Computed values

[r²SCAN+rVV10] KBrCl₂ (space group P2₁/c): volume = 29.1 Å^3/atom
[r²SCAN+rVV10] Ba₂(C₂HO₄)₂(C₂O₄)·2H₂O (space group P2₁/c): volume = 11.8 Å^3/atom
[r2SCAN meta-GGA] Zr2NiZn6 (space group P-3m1): volume = 15.4 Å^3/atom
[r²SCAN+rVV10] Ba₂MnZrS₅ (space group Cmc2₁): volume = 25.0 Å^3/atom
[r2SCAN meta-GGA] Sr₂CuAu (space group P2₁/m): volume = 28.9 Å^3/atom
[r2SCAN meta-GGA] Rb₃ScV₂O₈ (space group P3̄m1): volume = 16.4 Å^3/atom
[r2SCAN meta-GGA] Mn₆Co₅Ge (space group Cmmm): volume = 12.1 Å^3/atom
[r2SCAN meta-GGA] ZnAlON (space group Pca2₁): volume = 12.0 Å^3/atom
[r2SCAN meta-GGA] CaHfZn (space group P4/nmm): volume = 24.0 Å^3/atom
[r2SCAN meta-GGA] YPdIn2 (space group Cmcm): volume = 22.0 Å^3/atom
[r²SCAN+U] CuMn₃Cr₂(PO₄)₆ (space group P1): volume = 11.6 Å^3/atom
[r2SCAN meta-GGA] V6MnGe (space group Pm-3): volume = 13.1 Å^3/atom
[r2SCAN meta-GGA] La₃IrIn₃Sn₂ (space group P6̄2m): volume = 26.8 Å^3/atom
[r²SCAN+U] MgCoSi2O6 (space group C2/c): volume = 10.9 Å^3/atom
[r²SCAN+rVV10] FrKSnS₃ (space group C2/m): volume = 33.1 Å^3/atom
[r²SCAN+rVV10] C₇H₄Cl₅FOTi (space group P2₁/c): volume = 15.2 Å^3/atom